{"compound": "a-SiO2 (4.1 OH/nm²)", "system": "surface O atom (bonded to Si, and to B of the adsorbate; 0.5 Å below the adsorbate-free surface's top heavy atom; one of 3 alike) beside the adsorbed product of the step O-H* + (O)2BCl* → (O)3B* + HCl (earlier: BCl3 binds at O-H and loses Cl as HCl, then the grafted group loses Cl as HCl to another O-H), surface coverage 0.69 nm⁻²", "method": "PBEsol ΔSCF on r2SCAN+rVV10 geometries", "remark": "its lab check passed, but had no case like this; one small patch, and a learned potential made the glass; the surface is metastable, as it has a lower form; the product may have lower forms", "O 1s BE (vs. E_vac of the adsorbate-free surface, one-point calibration to experiment) [eV]": 538.24, "binding energy offset of the oxygen 1s photoemission peak from the substrate's own peak [eV]": 0.07}